Simulation summary

With DFT-r2SCAN, we obtain for orthorhombic CsPbBr3 a cohesive energy of 3.00 eV/atom.
Calculations on alpha-ThSi2-type LaSi2 in No. 141 with DFT-r2SCAN yield a cohesive energy of 5.13 eV/atom.